Simulation summary

At the transition-state theory on PBE0-D3(BJ) level, the gas-phase reaction SiMe3(NMe2) + HF → SiMe2F(NMe2) + CH4 (remark: not checked against measurements; the barrier from the reactants' complex may be much higher) shows a log10 of the pseudo-first-order rate coefficient (s⁻¹) at 200 °C under 100 Pa of the co-reactant of -11.7, a log10 of the pseudo-first-order rate coefficient (s⁻¹) at 300 °C under 100 Pa of the co-reactant of -9.3 and a log10 of the pseudo-first-order rate coefficient (s⁻¹) at 400 °C under 100 Pa of the co-reactant of -7.6.
At the RPBE level, Ti substituting for Cu at the (211) twin boundary in θ-CuAl<sub>2</sub> (1 solute atom per 0.74 nm²) (remark: not checked against measurements; a lower, rearranged form isn't counted) shows a Rice-Wang ΔW<sub>sep</sub> per solute, most favorable free-surface site on either side of the fracture (< 0 embrittling) of -0.09 eV.
According to DFT-r2SCAN, Ti on Ga's site in zinc-blende GaAs in F-43m (net spin 1 μB at charge 0 and 2 μB at charge -1) (remark: one charge would lose its carrier to a band; this method missed its lab check) has a (0/−1) charge transition level above the VBM of 0.99 eV and a (0/−1) charge transition level below the CBM of -0.03 eV. As measured, GaAs (F-43m) has a defect level above the valence band of 1.29 eV (for Ti, acceptor (-/0), substitutional on cation site).
According to LAK + a wind-force scattering model, the hop of a host Y atom into an adjacent Y vacancy in yttrium monosilicide in Cmcm (3.54 Å hop along (0, 0.28, -0.5) in fractional coordinates) (remark: the same calculation in r2SCAN missed its lab check; its sign is often wrong in transition metals) has an electron-wind coefficient K = Z*<sub>wind</sub> ρ for current along the jump (negative for a push along the electron flow) of -100 μΩ-cm.
At the HSE06 on r2SCAN geometries level, an O atom (bonded to 1 In, 1 Ga and 1 Zn; 3.85 Å from the defect) at interstitial H (charge +1; as a hydroxyl; nearest metals Ga at 2.3 Å, In at 2.5 Å, Ga at 2.5 Å, Zn at 2.6 Å and Ga at 2.7 Å) in amorphous InGaZnO<sub>4</sub> cooled from the melt at 270 K/ps (remark: such values missed their lab check; a learned potential made the glass) shows an electric quadrupole coupling constant C_Q of the O-17 nucleus of 6.37 MHz.
According to DFT-PBEsol, Gd,Nb-codoped polar orthorhombic ZrO<sub>2</sub> (Pca2₁) with 3.12% Gd and 3.12% Nb on the cation sites (σ = 0, single SQS configuration, Zr<sub>30</sub>GdNbO<sub>64</sub>) (remark: not checked against measurements) has a Hill-averaged bulk modulus of 202 GPa and a modulus of rigidity (Hill average) of 101 GPa.
According to RPBE on rescaled rev-vdW-DF2 geometries, one Al-for-Si substitution 0.6 Å deep in C54-type TiSi<sub>2</sub>(111) with Si termination (shortest axis a, longest axis c) (remark: the same calculation in rev-vdW-DF2 missed its lab check on pure metals; the clean surface is partly reconstructed) has a substitution energy of Al for Si relative to bulk Al and bulk Si of 0.40 eV and a segregation energy relative to the equivalent site 4.4 Å below the surface (negative if this site is favored) of 0.12 eV.
According to PBEsol ΔSCF on r2SCAN+rVV10 geometries, a surface O atom (bonded to H and Si, and to Hf of the adsorbate; level with the adsorbate-free surface's top heavy atom) beside the adsorbed product of the step O-H* + Hf(OMe)4 → O-Hf(OMe)3* + MeOH on (101) face of alpha-cristobalite SiO<sub>2</sub> carrying 4.9 hydroxyls per square nanometre as single silanols (coverage = 0.61/nm2) (remark: its lab check passed, but had no case like this; the product may have lower forms) has a BE(O 1s) relative to E<sub>vac</sub> of the surface prior to adsorption (single-line experimental calibration) of 539.41 eV and an oxygen 1s core-electron binding energy shift (ΔCEBE) from the same level in the substrate of 1.47 eV.